{"compound": "interstitial H in amorphous In-Ga-Zn oxide (In:Ga:Zn = 3:1:2)", "system": "168-atom sample no. 1, Fermi level at the conduction band minimum, against ½H2", "method": "HSE06 (relaxed in HSE06)", "remark": "a learned potential made the glass; not checked against measurements", "E_f at the most stable site (q = +1) [eV]": -1.31, "formation energy at the energetically preferred site for net charge -1, taking only the hydride form for the -1 state [eV]": 0.86, "formation energy of the charge -1 defect at its most stable site as an OH group with two electrons trapped alongside [eV]": 0.60}
{"compound": "(110) face of tungsten with a half monolayer of atomic oxygen adsorbed in threefold hollow positions (2×1 periodicity)", "system": "reaction HfCp(NMe2)3 → C11H22HfN3* + H* (by C-H scission, on the surface's metal atoms; HfCp(NMe2)3 = (cyclopentadienyl)tris(dimethylamido)hafnium), in-plane cell area 1.13 nm²", "method": "rev-vdW-DF2//r2SCAN+rVV10", "remark": "not checked against measurements", "E(adsorbed products) − E(separated reactants) [eV]": -1.50}
{"compound": "the gas-phase dissociative electron attachment e⁻ + TeH(tBu) → TeH⁻ + tBu", "method": "r2SCAN-D4//ωB97X-D3(BJ)", "remark": "not checked against measurements", "0 K thermochemical threshold energy [eV]": -0.25}
{"compound": "methylated amorphous SiO2 with 2.8 Si-CH3/nm² and 1.4 OH/nm² (model of SiOCH)", "system": "reaction O-H* + Ru(EtCp)(dmpd) → O-Ru(EtCp)* + Hdmpd (Ru(EtCp)(dmpd) = (2,4-dimethylpentadienyl)(ethylcyclopentadienyl)ruthenium), cell footprint 1.45 nm², gas pressure set to 10 Pa", "method": "transition-state theory on r2SCAN+rVV10", "remark": "this method missed its lab check on sticking probabilities; one patch of a glass that a learned potential made; the product can fall back, so it assumes a further step that takes 1 s; the saddle may be that of another motion; the slab may have a lower form", "base-10 logarithm of the per-site net rate in s⁻¹ at 150 °C, assuming no competing reactions": -8.5, "base-10 logarithm of the per-site net rate in s⁻¹ at 250 °C, assuming no competing reactions": -6.9, "base-10 logarithm of the per-site net rate in s⁻¹ at 350 °C, assuming no competing reactions": -5.4, "base-10 logarithm of the per-site net rate in s⁻¹ at 450 °C, assuming no competing reactions": -4.7}
{"compound": "orthorhombic RuSb", "space_group": "Pnma", "method": "LAK", "remark": "not checked against measurements", "product of bulk resistivity and electron mean free path for current along a, with constant mean free path [×10⁻¹⁶ Ω m²]": 15.6, "ρλ along the b axis at constant λ [×10⁻¹⁶ Ω m²]": 9.33, "resistivity–mean free path product for transport along c, constant-λ approximation [×10⁻¹⁶ Ω m²]": 14.5, "directionally averaged resistivity–mean free path product, constant-λ approximation [×10⁻¹⁶ Ω m²]": 12.5}
{"compound": "a-In-Ga-O (cation ratio In:Ga = 3:1)", "system": "In atom (neighbours O at 2.07, 2.10, 2.13, 2.17, 2.19 and 2.37 Å; nearest metal Ga at 3.09 Å; 5.01 Å from the defect) at an O vacancy (charge +1; the missing O was bonded to 3 In and 1 Ga; nearest metals In at 2.1 Å, In at 2.1 Å, Ga at 2.4 Å, In at 2.6 Å and In at 3.6 Å)", "method": "HSE06 on r2SCAN geometries", "remark": "not checked against measurements; a learned potential made the glass; it may ionize in a larger cell; this method's Ga and In couplings were 30 to 70% too small in two measured radicals; the isotropic part lacks core polarization; this form is never the stable one in HSE06", "isotropic hyperfine parameter a for In-115 [MHz]": 107, "weakest principal hyperfine coupling to the indium-115 nucleus [MHz]": 103, "¹¹⁵In hyperfine interaction along the principal axis of second-strongest coupling [MHz]": 104, "largest-magnitude principal value of the ¹¹⁵In hyperfine tensor [MHz]": 113}
{"compound": "w-AlN:In with In at 33.3% of cation sites", "system": "(0001) thin film under +1% biaxial strain, one quasirandom Al32In16N48 supercell, monodomain state", "method": "r2SCAN+rVV10", "remark": "this method missed its lab check", "d33,eff of a clamped film along the film normal [pm/V]": 4.77}
{"compound": "wz-AlN:Ca,Ti with 8.33% Ca and 8.33% Ti as percentages of all cation sites", "system": "(0001) thin film under +1% biaxial strain, one quasirandom Al40Ca4Ti4N48 supercell, monodomain state", "method": "DFT (LDA)", "remark": "not checked against measurements", "piezoelectric stress constant e33 [C/m²]": 2.13, "piezoelectric stress constant e31 [C/m²]": -0.58, "piezoelectric stress constant e15 [C/m²]": -0.29, "piezoelectric stress constant e31,f of a clamped thin film [C/m²]": -1.59}